Calculated properties

We ran r2SCAN meta-GGA on BeNiW [No. 62] and found that its atomic volume is 11.0 Å³ per atom.

We ran HSE06 hybrid DFT on half-Heusler ZnLiSb and found that its atomic volume is 21.5 Å³ per atom.